Calculated properties

Compound; Symmetry; Method; Remark; E_mix (ref. Nb₂Te and Nb₂S, both P4/nmm) [meV atom⁻¹]
Nb4TeS; Imma; OFR2; doubtful: it includes the strain energy of another functional's geometry; -9.369